{"formula": "polar Pca2₁ phase of Hf0.5Zr0.5O2 with 6.25 cat.% Lu and compensating vacancies on 1.56% of O sites", "case": "(111) film at +2% biaxial strain, one quasi-random Hf15Zr15Lu2O63 cell, single domain, axis 1 the long one and 3 along the polarization as counted from fluorite", "xc": "GGA-PBEsol", "remark": "not checked against measurements", "piezoelectric modulus e33 [C/m²]": -1.15, "piezoelectric modulus e31 [C/m²]": -2.03, "piezoelectric modulus e32 [C/m²]": -1.69, "piezoelectric modulus e15 [C/m²]": -0.31, "piezoelectric modulus e24 [C/m²]": 0.76}
{"formula": "Mg/Hf co-substituted wurtzite AlN with cation-site fractions of 8.33% Mg and 8.33% Hf", "case": "stress-free, one quasi-random Al40Mg4Hf4N48 cell, single domain", "xc": "GGA-PBEsol", "remark": "not checked against measurements", "piezoelectric modulus e33 [C/m²]": 1.99, "piezoelectric modulus e31 [C/m²]": -0.70, "piezoelectric modulus e15 [C/m²]": -0.33, "piezoelectric modulus e31,f of a laterally clamped film [C/m²]": -1.52}
{"formula": "Ca/Hf co-substituted wurtzite Al0.75Sc0.25N with cation-site fractions of 2.08% Ca and 2.08% Hf", "case": "stress-free, one quasi-random Al34Sc12HfCaN48 cell, single domain", "xc": "HSE", "remark": "not checked against measurements", "piezoelectric modulus e33 [C/m²]": 2.25, "piezoelectric modulus e31 [C/m²]": -0.69, "piezoelectric modulus e15 [C/m²]": -0.29, "piezoelectric modulus e31,f of a laterally clamped film [C/m²]": -1.90}
{"formula": "polar orthorhombic (Pca21) Hf0.5Zr0.5O2 with Si on 6.25% of the cation sites and uncompensated vacancies on 1.56% of the O sites", "case": "stress-free, one quasi-random Hf15Zr15Si2O63 cell, single domain, axis 1 the long one and 3 along the polarization as counted from fluorite", "xc": "r²SCAN+rVV10", "remark": "not checked against measurements", "piezoelectric modulus e33 [C/m²]": -1.51, "piezoelectric modulus e31 [C/m²]": -1.61, "piezoelectric modulus e32 [C/m²]": -1.32, "piezoelectric modulus e15 [C/m²]": -0.30, "piezoelectric modulus e24 [C/m²]": 0.72}
{"formula": "Ce-substituted Pca2₁ ZrO2, 3.12% of cation sites", "case": "stress-free, one quasi-random Zr31CeO64 cell, single domain, axis 1 the long one and 3 along the polarization as counted from fluorite", "xc": "GGA-PBEsol", "remark": "not checked against measurements", "piezoelectric modulus e33 [C/m²]": -1.62, "piezoelectric modulus e31 [C/m²]": -1.54, "piezoelectric modulus e32 [C/m²]": -1.81, "piezoelectric modulus e15 [C/m²]": -0.24, "piezoelectric modulus e24 [C/m²]": 0.78}
{"formula": "Ca/Ge co-substituted wurtzite GaN with cation-site fractions of 16.7% Ca and 16.7% Ge", "case": "stress-free, one quasi-random Ga32Ca8Ge8N48 cell, single domain", "xc": "LDA", "remark": "not checked against measurements", "piezoelectric modulus e33 [C/m²]": 0.94, "piezoelectric modulus e31 [C/m²]": -0.48, "piezoelectric modulus e15 [C/m²]": -0.34, "piezoelectric modulus e31,f of a laterally clamped film [C/m²]": -0.83}
{"formula": "wurtzite-structure Al0.75Sc0.25N with 33.3% of its cation sites occupied by Ga", "case": "stress-free, one quasi-random Al20Ga16Sc12N48 cell, single domain", "xc": "HSE", "remark": "not checked against measurements", "piezoelectric modulus e33 [C/m²]": 1.82, "piezoelectric modulus e31 [C/m²]": -0.61, "piezoelectric modulus e15 [C/m²]": -0.27, "piezoelectric modulus e31,f of a laterally clamped film [C/m²]": -1.45}
{"formula": "polar Pca2₁ phase of Hf0.5Zr0.5O2 with 6.25 cat.% Al and compensating vacancies on 1.56% of O sites", "case": "(111) film at +1% biaxial strain, one quasi-random Hf15Zr15Al2O63 cell, single domain, axis 1 the long one and 3 along the polarization as counted from fluorite", "xc": "LDA", "remark": "not checked against measurements", "piezoelectric modulus e33 [C/m²]": -1.32, "piezoelectric modulus e31 [C/m²]": -1.29, "piezoelectric modulus e32 [C/m²]": -1.60, "piezoelectric modulus e15 [C/m²]": -0.22, "piezoelectric modulus e24 [C/m²]": 1.01}
{"formula": "charge-compensated Y/Ce co-doped polar orthorhombic Hf0.5Zr0.5O2 (Pca2_1) with Y on 6.25% and Ce on 3.12% of cation sites and vacancies on 1.56% of O sites", "case": "stress-free, one quasi-random Zr15Hf14Y2CeO63 cell, single domain, axis 1 the long one and 3 along the polarization as counted from fluorite", "xc": "GGA-PBEsol", "remark": "not checked against measurements", "piezoelectric modulus e33 [C/m²]": -1.29, "piezoelectric modulus e31 [C/m²]": -1.10, "piezoelectric modulus e32 [C/m²]": -1.49, "piezoelectric modulus e15 [C/m²]": -0.13, "piezoelectric modulus e24 [C/m²]": 0.70}
{"formula": "polar Pca2₁ HfO2 with cation-site fractions of 6.25% Sc and 6.25% Ta", "case": "stress-free, one quasi-random Hf28Sc2Ta2O64 cell, single domain, axis 1 the long one and 3 along the polarization as counted from fluorite", "xc": "LDA", "remark": "not checked against measurements", "piezoelectric modulus e33 [C/m²]": -1.45, "piezoelectric modulus e31 [C/m²]": -1.35, "piezoelectric modulus e32 [C/m²]": -1.37, "piezoelectric modulus e15 [C/m²]": -0.18, "piezoelectric modulus e24 [C/m²]": 0.71}
{"formula": "Ca/V co-substituted wurtzite AlN with cation-site fractions of 16.7% Ca and 8.33% V", "case": "stress-free, one quasi-random Al36Ca8V4N48 cell, single domain", "xc": "r²SCAN+rVV10", "remark": "not checked against measurements", "piezoelectric modulus e33 [C/m²]": 1.47, "piezoelectric modulus e31 [C/m²]": -0.47, "piezoelectric modulus e15 [C/m²]": -0.38, "piezoelectric modulus e31,f of a laterally clamped film [C/m²]": -1.10}
{"formula": "Sn-substituted Pca2₁ ZrO2, 18.8% of cation sites", "case": "stress-free, one quasi-random Zr26Sn6O64 cell, single domain, axis 1 the long one and 3 along the polarization as counted from fluorite", "xc": "GGA-PBEsol", "remark": "not checked against measurements", "piezoelectric modulus e33 [C/m²]": -2.65, "piezoelectric modulus e31 [C/m²]": -3.69, "piezoelectric modulus e32 [C/m²]": -2.44, "piezoelectric modulus e15 [C/m²]": -0.54, "piezoelectric modulus e24 [C/m²]": 0.41}
{"formula": "Zn/Si co-substituted wurtzite GaN with cation-site fractions of 4.17% Zn and 4.17% Si", "case": "stress-free, one quasi-random Ga44Zn2Si2N48 cell, single domain", "xc": "HSE", "remark": "not checked against measurements", "piezoelectric modulus e33 [C/m²]": 0.76, "piezoelectric modulus e31 [C/m²]": -0.42, "piezoelectric modulus e15 [C/m²]": -0.29, "piezoelectric modulus e31,f of a laterally clamped film [C/m²]": -0.60}
{"formula": "polar orthorhombic (Pca21) Hf0.5Zr0.5O2", "case": "(101) film at +2% biaxial strain, one quasi-random Hf16Zr16O64 cell, single domain, axis 1 the long one and 3 along the polarization as counted from fluorite", "xc": "GGA-PBEsol", "remark": "not checked against measurements", "piezoelectric modulus e33 [C/m²]": -1.51, "piezoelectric modulus e31 [C/m²]": -2.28, "piezoelectric modulus e32 [C/m²]": -1.65, "piezoelectric modulus e15 [C/m²]": -0.32, "piezoelectric modulus e24 [C/m²]": 0.79}
{"formula": "Ge-substituted Pca2₁ Hf0.5Zr0.5O2, 9.38% of cation sites", "case": "stress-free, one quasi-random Zr15Hf14Ge3O64 cell, single domain, axis 1 the long one and 3 along the polarization as counted from fluorite", "xc": "r²SCAN+rVV10", "remark": "not checked against measurements", "piezoelectric modulus e33 [C/m²]": -1.96, "piezoelectric modulus e31 [C/m²]": -2.63, "piezoelectric modulus e32 [C/m²]": -1.81, "piezoelectric modulus e15 [C/m²]": -0.50, "piezoelectric modulus e24 [C/m²]": 1.05}
{"formula": "polar Pca2₁ phase of Hf0.5Zr0.5O2 with 6.25 cat.% Sc and compensating vacancies on 1.56% of O sites", "case": "(111) film at 0% biaxial strain, one quasi-random Hf15Zr15Sc2O63 cell, single domain, axis 1 the long one and 3 along the polarization as counted from fluorite", "xc": "LDA", "remark": "not checked against measurements", "piezoelectric modulus e33 [C/m²]": -1.35, "piezoelectric modulus e31 [C/m²]": -0.93, "piezoelectric modulus e32 [C/m²]": -1.39, "piezoelectric modulus e15 [C/m²]": -0.12, "piezoelectric modulus e24 [C/m²]": 0.75}